Calculated properties

With DFT (r2SCAN), we obtain for the point defect Zn_Ga (4-fold site) in Ga3Pt4Sr2Si [C222] (sublattice concentration 1/9) a substitution energy E_sub of 0.28 eV.